compound & symmetry & system & functional & remark & isotropic ²⁷Al HFCC [MHz] & axial part b of the aluminum-27 hyperfine interaction (A∥ = A_iso + 2b) [MHz] \\
\hline
α-Al2O3 & R-3c, No. 167 & Mg_{Al}-Zn_{Al}, charge 0, spin 1, about C1 symmetry, nucleus: Al with 6 O at 1.83 to 2.01 Å, 1.84 Å from the atom with the most spin & r2SCAN on HSE06 geometries & the isotropic part lacks core polarization & -10.8 & 0.54 \\
AlN & - & Zr_{Al}-N_{i}, charge +1, spin 1/2, about C1 symmetry, nucleus: Al with 4 N at 1.85 to 1.87 Å, 2.7 Å from the atom with the most spin & DD-PBE0 on HSE06 geometries & the isotropic part lacks core polarization & 61.7 & 7.52 \\